## alpha-GaN, Mn substitutional on Ga complexed with a P substitutional on N ($\mathrm{Mn_{Ga}}$–$\mathrm{P_{N}}$), charge +1, spin 3/2, about Cs symmetry, nucleus: Ga with 4 N at 1.93 to 1.95 Å, 3.29 Å from the atom with the most spin, mean of 2 alike
PBEsol on HSE06 geometries results
nuclear quadrupole coupling constant (NQCC) of gallium-69: 6.78 MHz
integrated spin magnetization in the atom's Voronoi volume: 0.014 electrons